DFT results

* orthorhombic platinum monosilicide(110) surface, 9.1 Å film: r2SCAN+SOC E_vac − E_F 4.89 eV; vs experimental value: PtSi (Pnma): work function 4.97 eV
* Au2Al, (110) surface slab, about 8 Å thick, with Ga for the outermost Al: vdW-DF3-opt2 E_vac − E_F 4.86 eV
* Ti5CN4 (I4/mmm), (110) surface, 6.3 Å film: TM E_vac − E_F 3.02 eV
* Sc2MoGa5 (I4mm), (100) surface, 12.3 Å film: PBEsol E_vac − E_F 4.41 eV
* cubic Mn3Ir(111) surface (#221), 4.1 Å film: r²SCAN (remark: doubtful) E_vac − E_F 3.99 eV
* monoclinic CdSnZn2Te4(100) surface (#12), 6.8 Å film: PBEsol E_vac − E_F 4.65 eV
* Sc3Ga2N5, (001) surface slab, about 8 Å thick ({110} on the underlying cubic axes), with Sb for the outermost N: r²SCAN E_vac − E_F 4.91 eV
* tetragonal HfZr2CN2(110) surface (#139), 4.6 Å film: MS-B86bl E_vac − E_F 2.12 eV
* orthorhombic Pu2Pt(001) surface (#62), 9.2 Å film: HSE06 E_vac − E_F 3.16 eV
* orthorhombic V2TiO5(001) surface (#63), 14.6 Å film: PBEsol E_vac − E_F 3.83 eV
* CoPtSe4 (C2/m), sheet, 1 layer: SG4 E_vac − E_F 5.25 eV
* monoclinic Mg2YGa4(100) surface (#15), 8.1 Å film: PBEsol E_vac − E_F 3.93 eV